First-principles data

compound; symmetry; system; theory; remark; result
monoclinic HfO2; P21/c; point defect Mo(i), net magnetization 2 μB (q = +4), 1 μB (q = +3); r2SCAN; "the spin is unsure; an unsure charge correction; such values missed their lab check"; "relaxation energy (charge +4, from the geometry of charge +3) 0.78 eV; Huang Rhys factor (charge +4, from the geometry of charge +3) 18; effective phonon energy (charge +4, along the +4/+3 configuration coordinate) 35 meV; relaxation energy (charge +3, from the geometry of charge +4) 0.79 eV; Huang Rhys factor (charge +3, from the geometry of charge +4) 18; effective phonon energy (charge +3, along the +4/+3 configuration coordinate) 35 meV"
4H-SiC; P63mc; point defect Pt(Si), at the h site of Si, total magnetic moment 1 μ_B for q = +1 and 2 μ_B for q = 0; HSE06; "the spin is unsure; such values missed their lab check"; "relaxation energy (charge +1, from the geometry of charge 0) 0.28 eV; Huang Rhys factor (charge +1, from the geometry of charge 0) 4.7; effective phonon energy (charge +1, along the +1/0 configuration coordinate) 49 meV; relaxation energy (charge 0, from the geometry of charge +1) 0.30 eV; Huang Rhys factor (charge 0, from the geometry of charge +1) 4.8; effective phonon energy (charge 0, along the +1/0 configuration coordinate) 53 meV"
beta-Si3N4; P63/m; S on N's site, on the N site with 3 Si neighbours at a mean 1.74 Å, net spin 1 μB at charge -2 and 0 μB at charge -3, in a metastable form at charge -3; r2SCAN; "it has rearranged away from the named sites; one charge is never the lowest (negative U); such values missed their lab check"; "relaxation energy (charge -2, from the geometry of charge -3) 1.03 eV; Huang Rhys factor (charge -2, from the geometry of charge -3) 30; effective phonon energy (charge -2, along the -2/-3 configuration coordinate) 29 meV; relaxation energy (charge -3, from the geometry of charge -2) 1.00 eV; Huang Rhys factor (charge -3, from the geometry of charge -2) 22; effective phonon energy (charge -3, along the -2/-3 configuration coordinate) 39 meV"
alpha-quartz SiO2; -; point defect Va(O), net magnetization 0 μB (q = +2), 1 μB (q = +1); HSE06; "one charge is never the lowest (negative U); such values missed their lab check"; "relaxation energy (charge +2, from the geometry of charge +1) 2.28 eV; relaxation energy (charge +1, from the geometry of charge +2) 2.81 eV"
monoclinic InGaZnO4; P2/m; point defect Re(Ga), no cation disorder, net spin moment per supercell 2 μB in charge state +2 and 3 μB in charge state +1; HSE06; such values missed their lab check; "relaxation energy (charge +2, from the geometry of charge +1) 1.45 eV; Huang Rhys factor (charge +2, from the geometry of charge +1) 49; effective phonon energy (charge +2, along the +2/+1 configuration coordinate) 26 meV; effective phonon energy (charge +1, along the +2/+1 configuration coordinate) 27 meV; emission width at 0 K (hole capture at charge +1) 0.51 eV"
diamond cubic Si; Fd-3m; point defect Cr(Si), net magnetization 2 μB (q = 0), 3 μB (q = -1); DD-r2SCAN; "may be a broken-symmetry spin state; such values missed their lab check"; "relaxation energy (charge 0, from the geometry of charge -1) 0.15 eV; Huang Rhys factor (charge 0, from the geometry of charge -1) 9.4; effective phonon energy (charge 0, along the 0/-1 configuration coordinate) 16 meV; relaxation energy (charge -1, from the geometry of charge 0) 0.14 eV; Huang Rhys factor (charge -1, from the geometry of charge 0) 8.9; effective phonon energy (charge -1, along the 0/-1 configuration coordinate) 15 meV"
wurtzite GaN; -; point defect K(Ga), net magnetization 1 μB (q = +1), 2 μB (q = 0); DD-r2SCAN; "the spin is unsure; may be a broken-symmetry spin state; such values missed their lab check"; "relaxation energy (charge +1, from the geometry of charge 0) 0.65 eV; Huang Rhys factor (charge +1, from the geometry of charge 0) 18; effective phonon energy (charge +1, along the +1/0 configuration coordinate) 32 meV; relaxation energy (charge 0, from the geometry of charge +1) 0.67 eV; Huang Rhys factor (charge 0, from the geometry of charge +1) 17; effective phonon energy (charge 0, along the +1/0 configuration coordinate) 34 meV"
wurtzite AlN; P63mc; point defect Ni(Al), net magnetization 2 μB (q = -1), 1 μB (q = -2); HSE06; such values missed their lab check; "relaxation energy (charge -1, from the geometry of charge -2) 0.71 eV; Huang Rhys factor (charge -1, from the geometry of charge -2) 12; effective phonon energy (charge -1, along the -1/-2 configuration coordinate) 49 meV; relaxation energy (charge -2, from the geometry of charge -1) 0.62 eV; Huang Rhys factor (charge -2, from the geometry of charge -1) 12; effective phonon energy (charge -2, along the -1/-2 configuration coordinate) 43 meV"